1. wurtzite AlN (P63mc), Ge on Al's site, charge +1, atom: N with 1 Ge at 1.87 Å and 3 Al at 1.92 to 1.94 Å, 1.9 Å from the defect: HSE06 ΔSCF on r²SCAN geometries (remark: such values missed their lab check) N 1s BE shift vs. pristine crystal 1.25 eV
2. amorphous SiO2 with 4.1 OH per nm², N atom (in C5H15N2Si; bonded to 2 C and Si) of the adsorbed product of the step O-H* + SiMe2(NMe2)2 → O-SiMe(NMe2)2* + CH4, coverage 0.69 per nm²: HSE06 ΔSCF on r²SCAN+rVV10 geometries (remark: not checked against measurements; one small patch, and a learned potential made the glass; the surface is metastable, as it has a lower form; the product may have lower forms) ΔBE(N 1s) relative to N bonded to 2 C and 1 Si in Me2Si(NMe2)2(g) 0.29 eV
3. non-crystalline InGaZnO$_4$ carrying 6.9 OH per nm² of surface, N atom (bonded to 2 C and Zr, and to Ga of the surface) of intact adsorbed Zr(NMe2)4, at a coverage of 0.86/nm²: HSE06 ΔSCF on r²SCAN+rVV10 geometries (remark: not checked against measurements; one small patch, and a learned potential made the glass; the surface is metastable, as it has a lower form; at best metastable, as a reacted form is lower) N 1s core-electron binding energy shift (ΔCEBE) from N attached to 2 C and one Zr in gaseous Zr(N(CH3)2)4 0.62 eV
4. pristine Mo(110), N atom (bonded to 3 C, and to Mo of the surface) of intact adsorbed NMe3, at a coverage of 0.89/nm²: r²SCAN ΔSCF on r²SCAN+rVV10 geometries (remark: not checked against measurements) core-level N 1s binding-energy shift (relative to N bonded to 3 C in gaseous NMe3, after adding the adsorbate-free surface's work function) 0.26 eV, initial-state part of the N 1s shift (relative to N bonded to 3 C in gaseous NMe3, after adding the adsorbate-free surface's work function) 2.90 eV, final-state (screening) part of the N 1s shift (relative to N bonded to 3 C in gaseous NMe3, after adding the adsorbate-free surface's work function) -2.64 eV
5. bare Si(100), with buckled dimers (p(2×2)), N atom (bonded to 2 C and Si, and to Si of the surface; one of 2 alike) of intact adsorbed SiH2(NMe2)2, coverage 0.85 per nm²: r²SCAN ΔSCF on r²SCAN+rVV10 geometries (remark: not checked against measurements; partly dissociated, with a bond stretched by over 18%) core-level N 1s binding-energy shift (relative to N bonded to 2 C and Si in gaseous SiH2(NMe2)2) 0.39 eV, initial-state part of the N 1s shift (relative to N bonded to 2 C and Si in gaseous SiH2(NMe2)2) 2.71 eV, final-state (screening) part of the N 1s shift (relative to N bonded to 2 C and Si in gaseous SiH2(NMe2)2) -2.32 eV
6. Si-terminated bare CoSi$_2$(111) surface (outermost trilayer Si-Co-Si), N atom (in C8H21N2Si; bonded to H, C and Si, and to Si of the surface) of reacted SiH2(NHtBu)2 (split into C8H21N2Si (on Co and Si) and H (on Co and Si)), at a coverage of 0.91/nm²: RPBE ΔSCF on r²SCAN+rVV10 geometries (remark: not checked against measurements; other products may be lower) core-level N 1s binding-energy shift (relative to N bonded to H, C and Si in gaseous SiH2(NHtBu)2, after adding the adsorbate-free surface's work function) 0.42 eV
7. F-terminated amorphous Al$_2$O$_3$ (7.2 F nm⁻²), N atom (bonded to 3 Si, and to Al of the surface) of intact adsorbed trisilylamine, at a coverage of 0.90/nm²: PBEsol ΔSCF on r²SCAN+rVV10 geometries (remark: not checked against measurements; one small patch, and a learned potential made the glass; the surface is metastable, as it has a lower form) N 1s XPS peak shift in binding energy, referenced to N with 3 bonded Si neighbours in SiH$_3$(NSi$_2$H$_6$) vapour 1.32 eV
8. sinoite (disilicon dinitride oxide), carbon at the nitrogen position paired with a vacant oxygen site, charge -1, atom: N with 3 Si at 1.70 to 1.75 Å, 2.8 Å from the defect: r²SCAN ΔSCF (remark: such values missed their lab check) N 1s BE shift vs. pristine crystal -0.96 eV, initial-state N 1s binding-energy shift with respect to the pristine crystal -0.91 eV, ΔE$_B$(N 1s) due to final-state effects (vs. the pristine host) -0.05 eV